Task: estimate the DFT-r2SCAN result for tetragonal Ir2SrGeSi (I4mm).
Answer: field gradient Vzz (Sr) -5.63 ×10²¹ V/m², field gradient's asymmetry (Sr) 0.00, quadrupole coupling size (Sr) 41.5 MHz, highest NQR line (Sr) 6.92 MHz, field gradient Vzz (Ge) 3.25 ×10²¹ V/m² and field gradient's asymmetry (Ge) 0.00

Task: estimate the DFT-r2SCAN result for triclinic Nb3MgBi6O18 (P1).
Answer: net spin moment (with spin-orbit coupling) 1.00 μB per formula unit

Q: What does DFT-r2SCAN give for orthorhombic ordered Hf0.5Zr0.5Ir (Cmcm)?
A: The mean Bader basin volume (Hf) is 13.4 Å³, the mean Bader basin volume (Zr) is 11.8 Å³ and the mean Bader basin volume (Ir) is 23.5 Å³.

Q: What does DFT-r2SCAN give for tetragonal ZnPt4Nb5 (P4/mmm)?
A: The bulk modulus is 224 GPa.

Task: estimate the DFT-r2SCAN result for tetragonal SnZn4La2Ge3 (P-4m2).
Answer: resistivity times mean free path along worst axis 93.1 ×10⁻¹⁶ Ω m²

Q: What does r2SCAN+rVV10 give for orthorhombic AuY7Se5 (Cmcm)?
A: The states at the Fermi level is 0.53 per eV per atom.

Task: estimate the r2SCAN+rVV10 result for Pb4(CO3)Cl6·H2O (P21/m).
Answer: electron mass (at 5° from the normal to the bc plane) 0.45 m_e, electron mass (along b) 0.63 m_e and electron mass (at 5° from c) 0.69 m_e

Q: What does r2SCAN+rVV10 give for orthorhombic Bi2Se2S (Pnma)?
A: The electron mass within layers is 0.81 m_e, the electron density of states mass is 0.89 m_e, the effective density of conduction states at 300 K is 2.1e+19 per cm³, the distance to the next conduction band is 0.17 eV, the hole mass is 1.1 m_e and the hole mass within layers is 0.88 m_e.